First-principles data

We ran r²SCAN on BaCd in Pm3̄m, cubic and found that its unscreened plasma frequency is 4.61 eV, its rms Fermi velocity ⟨v_F²⟩^(1/2) is 6.64 ×10⁵ m/s and its interconnect figure of merit ρλ is 15.8 ×10⁻¹⁶ Ω m². When TiVMn₂As₄ in P2/m, monoclinic is calculated with r²SCAN, the unscreened plasma frequency is 3.28 eV, the rms Fermi velocity ⟨v_F²⟩^(1/2) is 3.90 ×10⁵ m/s, the interconnect figure of merit ρλ is 19.4 ×10⁻¹⁶ Ω m², the ω_p,min is 2.90 eV, the largest principal value of ω_p is 3.58 eV and the best-axis ρλ is 16.3 ×10⁻¹⁶ Ω m². We ran r²SCAN on PtAu₂ in R3̄m, rhombohedral and found that its unscreened plasma frequency is 6.97 eV, its rms Fermi velocity ⟨v_F²⟩^(1/2) is 8.76 ×10⁵ m/s, its interconnect figure of merit ρλ is 9.16 ×10⁻¹⁶ Ω m², its ω_p,min is 6.44 eV, its largest principal value of ω_p is 7.22 eV and its best-axis ρλ is 8.13 ×10⁻¹⁶ Ω m². We ran r²SCAN on Zr₉Cu₂P₄ in P4/mbm, tetragonal and found that its unscreened plasma frequency is 2.24 eV, its rms Fermi velocity ⟨v_F²⟩^(1/2) is 2.05 ×10⁵ m/s, its interconnect figure of merit ρλ is 21.8 ×10⁻¹⁶ Ω m², its ω_p,min is 1.84 eV, its largest principal value of ω_p is 2.89 eV and its best-axis ρλ is 14.1 ×10⁻¹⁶ Ω m². We ran r²SCAN on ZrNiGe₂ in P4/nmm, tetragonal and found that its unscreened plasma frequency is 3.86 eV, its rms Fermi velocity ⟨v_F²⟩^(1/2) is 4.11 ×10⁵ m/s, its interconnect figure of merit ρλ is 15.0 ×10⁻¹⁶ Ω m², its ω_p,min is 3.49 eV, its largest principal value of ω_p is 4.04 eV and its best-axis ρλ is 13.6 ×10⁻¹⁶ Ω m². When Ca3CuAg in P21/m is calculated with r²SCAN, the unscreened plasma frequency is 3.51 eV, the rms Fermi velocity ⟨v_F²⟩^(1/2) is 4.63 ×10⁵ m/s, the interconnect figure of merit ρλ is 19.7 ×10⁻¹⁶ Ω m², the ω_p,min is 3.18 eV, the largest principal value of ω_p is 3.94 eV and the best-axis ρλ is 16.3 ×10⁻¹⁶ Ω m². We ran r²SCAN on Na₆InSn₂ in R3̄m, rhombohedral and found that its unscreened plasma frequency is 2.19 eV, its rms Fermi velocity ⟨v_F²⟩^(1/2) is 3.93 ×10⁵ m/s, its interconnect figure of merit ρλ is 43.7 ×10⁻¹⁶ Ω m², its ω_p,min is 2.16 eV, its largest principal value of ω_p is 2.24 eV and its best-axis ρλ is 43.6 ×10⁻¹⁶ Ω m². When La₂MgSn in P4/mmm, tetragonal is calculated with r²SCAN, the unscreened plasma frequency is 2.94 eV, the rms Fermi velocity ⟨v_F²⟩^(1/2) is 4.13 ×10⁵ m/s, the interconnect figure of merit ρλ is 24.8 ×10⁻¹⁶ Ω m², the ω_p,min is 2.67 eV, the largest principal value of ω_p is 3.06 eV and the best-axis ρλ is 22.7 ×10⁻¹⁶ Ω m².